Compound & System & Functional & Remark & Result \\
\hline
dissociation of SiH$_{3}$N(C(CH$_{3}$)(NCH$_{3}$))(CH$_{3}$)* into Me-amd* and SiH$_{3}$* on Si-terminated NiSi$_{2}$(111) & Me-amd: N,N'-dimethylacetamidinate & optB88-vdW//rev-vdW-DF2 & the same calculation in rev-vdW-DF2 missed its lab check; it probably has a faster way to split & forward activation barrier from the adsorbed reactant 0.39 eV; transition-state level on the energy profile, with the gas-phase reactant as zero -0.78 eV \\
gas-phase ion-pair formation e⁻ + n-C3F7OCF=CF2 → CF2OCFCF2⁺ + C2F5⁻ + e⁻ & parent molecule: perfluoro(propyl vinyl ether) & B2GP-PLYP-D3(BJ)//ωB97X-D3(BJ) & not checked against measurements & thermochemical threshold E$_{th}$(0 K) 9.97 eV \\
Si-I & B$_\text{Si}$–Co$_\text{i}$ pair, charge 0, spin 1, about C3v symmetry, nucleus: B with 4 Si at 2.09 to 2.15 Å and 1 Co at 2.17 Å, part of the defect, 2.17 Å from the atom with the most spin & DFT-HSE06 & in a test radical the isotropic part was over 25% off the all-electron value & A(¹¹B) principal value (smallest in magnitude) 1.37 MHz; principal ¹¹B hyperfine coupling constant with the second-largest absolute value 1.37 MHz; largest-magnitude principal value of A(¹¹B) 3.61 MHz; core-polarization contribution to the ¹¹B isotropic hyperfine coupling constant -3.15 MHz \\
amorphous indium gallium oxide with an atomic In:Ga ratio of 3:1 & O atom (bonded to 3 In at 2.02 to 2.11 Å), defect-free, quenched sample 2 & LAK on r2SCAN geometries & such values missed their lab check; a learned potential made the glass & ¹⁷O quadrupole coupling constant (C_Q) 4.59 MHz \\
an N vacancy near the interface of SiO2 on Si3N4 & 6.2 Å into the amorphous Si3N4 from interface 2, at a site bonded to 3 Si & HISS & one site in one model; a metastable level in HSE06; includes a wider rearrangement of the stack; not converged with the cell's size; the same calculation in HSE06 missed its lab check & (+3/+2) charge transition level above the a-Si$_{3}$N$_{4}$ VBM 1.19 eV \\
gaseous Rh(thd)⁻ & anion of: (2,2,6,6-tetramethyl-3,5-heptanedionato)rhodium & ωB97M-V//ωB97X-D3(BJ) & a ground state's spin is unsure; spin-contaminated & ground state multiplicity M 2 \\
germanium-doped 4H-SiC (P6_3mc) with [Ge_Si] = 7.6×10²⁰ cm⁻³ (1.56% of that sublattice) & periodic array of neutral dopants, site beside 4 C (hexagonal), at the undoped r2SCAN lattice, site symmetry 3m & DFT-r2SCAN & not checked against measurements; another form is close in energy, and other methods may prefer it & stress-free strain along c 0.077 %; in-plane lattice strain (⊥ c) on relaxing the cell 0.077 %; (Δa/a)/N$_{dopant}$ 1.02 Å³; theoretical ΔE$_{g}$ from dopant-induced strain only 0.000 eV \\
electron-induced heterolytic cleavage TaF$_{2}$Cl$_{2}$ → TaFCl$_{2}$⁺ + F⁻ in the gas phase & - & ωB97M-V//ωB97X-D3(BJ) & not checked against measurements & thermochemical threshold E$_{th}$(0 K) 10.31 eV \\
the gas-phase dissociation SnMe(NMe2)⁻ → SnMe + NMe2⁻ & - & ωB97M-V//ωB97X-D3(BJ) & not checked against measurements & dissociation energy (T = 0 K) 2.64 eV \\
neutral S atom interacting with a neutral Au atom in vacuum & lowest electronic state found, relative to the separate atoms & scalar-relativistic CCSD(T) & not checked against measurements & interaction energy at a separation of 1 Å 134.0 eV; interaction energy at a separation of 1.1 Å 82.89 eV; interaction energy at a separation of 1.2 Å 51.52 eV; interaction energy at a separation of 1.3 Å 31.72 eV; interaction energy at a separation of 1.4 Å 18.97 eV; interaction energy at a separation of 1.5 Å 10.68 eV \\
the second intermediate in the aqueous cleavage of the Si-N bond of Si(OH)3-NH2 (a cluster model of silicon nitride) by F⁻ & 2 further explicit waters, etchant at 1 mol/L, associative path; at this point: adduct & ωB97M-V/SMD//B3LYP-D4 & - & bond order (Wiberg) of the Si–N linkage to the departing fragment 0.41; IAO partial charge of the central Si 1.89 e; IAO charge on the leaving N -0.78 e; WBI of the newly formed Si–F bond 0.49 \\
amorphous phase of In-Ga-Zn-O with 4:2:3 cation stoichiometry & O atom (bonded to 1 In, 1 Ga and 1 Zn at 1.85 to 2.19 Å), defect-free, quenched sample 3 & LAK on r2SCAN geometries & such values missed their lab check; a learned potential made the glass & ¹⁷O quadrupole coupling constant (C_Q) 5.23 MHz \\